First-principles data

CoB (I41/amd), (110) surface, 6.2 Å film by SOGGA => WF 5.32 eV
RuMoTa4C2N4 (#8) by HSE06 hybrid DFT (remark: doubtful: it includes the strain energy of another functional's geometry) => heat of formation -0.49 eV per atom
WNb2TaS8 (#160) by SCAN+rVV10 => density of electronic states g(E) within roughly 0.4 eV on either side of the Fermi level 0.506 states/eV per atom
Ga5PtCa (#123), aluminum replacing gallium (Al_Ga) (12-fold site), 1 in 20 by DFT (PBEsol) => substitutional energy 0.10 eV
Ni3Sr2 (1 0 0) (#71), 8.4 Å film by HSE06 hybrid DFT => WF 2.61 eV
Cd4HgSeTe4 (Cm), (010) surface, 6.8 Å film by HISS => calculated lowest direct bandgap 2.344 eV
ZrSnSe4 (P2/c), sheet, 2 layers by HSE06+D3 => calculated VBM–CBM gap 1.14 eV
OsBaF6 (11-20) (#148), 3.7 Å film by DFT (PBEsol) => ionization potential (IP) 4.89 eV
V2O5 (#9), neutral oxygen vacancy (Vac_O) (site 3 of 5), 28-atom cell by r2SCAN meta-GGA => average displacement of first-nearest-neighbor atoms away from the defect site 0.671 Å, maximum atomic displacement in the host lattice 0.980 Å
OsHfAs (10-10) (#189), 11.3 Å film by DFT (PBEsol) => calculated VBM–CBM gap 0.00 eV; vs lab value: bulk OsHfAs (C22 (Fe2P type), P-62m): band gap 0 eV (a metal, no gap)
Ba2AuTe2F2 (P-4m2), neutral F vacancy (site 1 of 2), 28-atom cell by r2SCAN+SOC => density of electronic states g(E) within roughly 0.4 eV on either side of the Fermi level 0.392 states/eV per atom
AlGaS3 (#155), phosphorus replacing sulfur (P_S) (site 1 of 2), 1 in 24 by revTPSS (remark: doubtful) => calculated widest band gap in the vicinity of the Fermi level 0.891 eV
WIr2Al (P4/mmm), (110) surface, 10.0 Å film by SCAN+rVV10 => density of electronic states g(E) within roughly 0.2 eV on either side of the Fermi level 0.601 states/eV per atom
AlPtMn (11-20) (#194), 4.3 Å film by DFT (PBEsol) => density of electronic states g(E) within roughly 0.2 eV on either side of the Fermi level 0.917 states/eV per atom, spin polarisation near the Fermi level -45.44 %, largest local magnetic moment (spin contribution) 3.563 μ_B
ordered Rb0.5Li0.5Cl (1 0 0) (#129), 4.7 Å film by HSE06 hybrid DFT => calculated VBM–CBM gap 6.17 eV
Ba3Si2As4 (C2/c), (001) surface, 12.9 Å film by HISS+SOC => ionization potential (IP) 4.23 eV
antifluorite Li2O (1 1 0), 4.9 Å film by SCAN => ionization potential (IP) 5.03 eV
Al3CoSc2 (#194), nickel replacing cobalt (Ni_Co), 25% Ni by DFT (PBEsol) => density of electronic states g(E) within roughly 0.4 eV on either side of the Fermi level 0.786 states/eV per atom
In2Au4Sb (#166) by r2SCAN meta-GGA (remark: doubtful: it relaxed to a cell whose proportions differ from the given one's by over 8%) => bulk modulus 57 GPa
In2BiSbTe6 (#6), two-dimensional crystal, 1 layer by r2SCAN+D3(BJ) => heat of formation -0.23 eV per atom
MoAlSb, (100) film, about 9 Å thick, with Tl for the outermost Al by DFT (PBEsol) => density of electronic states g(E) within roughly 0.2 eV on either side of the Fermi level 0.726 states/eV per atom
Fe2Ir3Zn (P4/mmm), (110) surface, 7.6 Å film by HSE06 hybrid DFT => calculated VBM–CBM gap 0.00 eV
Ag3AsS4 (#31) by AM05 => calculated energy separation between the highest filled and lowest empty states 0.533 eV
NbTa2KRb2O9 (#156) by DFT (PBEsol) => elastic stiffness coefficient c44 33.04 GPa, highest Γ-point phonon frequency of the simulation cell 860.2 1/cm, mixing energy relative to Rb2KNb3O9 and Rb2KTa3O9 in the P3m1 structure 2.191 meV atom⁻¹, polycrystalline Poisson's ratio ν (Hill average) 0.367, polycrystalline longitudinal sound velocity 5.315 km/s, transverse wave speed cT in a polycrystalline solid 2.435 km/s